Computed values

transition-state theory on r²SCAN+rVV10 gives a single Co adatom on clean ZrN(100) (remark: this method missed its lab check on barriers; the program warned about an electronic state) a hopping rate per path in the easiest direction at 25 °C of 4700 s⁻¹, a hopping rate per path in the easiest direction at 100 °C of 310000 s⁻¹, a hopping rate per path in the easiest direction at 250 °C of 3.7e+07 s⁻¹ and a hopping rate per path in the easiest direction at 400 °C of 5.3e+08 s⁻¹.
transition-state theory on rev-vdW-DF2 with r²SCAN+rVV10's prefactor gives one Mo adatom on monolayer WSe2 stretched biaxially by 1.5% (remark: the same calculation in r2SCAN+rVV10 missed its lab check on barriers; a closer site of lower spin may have been missed; only a scale, as the barrier is under 3 kT) a hopping rate per path in the easiest direction at 250 °C of 9.3e+10 s⁻¹ and a hopping rate per path in the easiest direction at 400 °C of 1.8e+11 s⁻¹.
transition-state theory on r²SCAN+rVV10 with PBEsol's prefactor predicts that a single Bi adatom on Hf(0001) (remark: this method missed its lab check on barriers; the slab's magnetism may be an artefact) has a hopping rate per path in the easiest direction at 25 °C of 8.8e+09 s⁻¹ and a hopping rate per path in the easiest direction at 100 °C of 2.3e+10 s⁻¹.
transition-state theory on RPBE with r²SCAN+rVV10's prefactor gives a single Al adatom on Ir(111) under 1.5% of biaxial compression (remark: not checked against measurements) a hopping rate per path in the easiest direction at 25 °C of 3.2e+09 s⁻¹, a hopping rate per path in the easiest direction at 100 °C of 1.4e+10 s⁻¹, a hopping rate per path in the easiest direction at 250 °C of 7.1e+10 s⁻¹ and a hopping rate per path in the easiest direction at 400 °C of 1.8e+11 s⁻¹.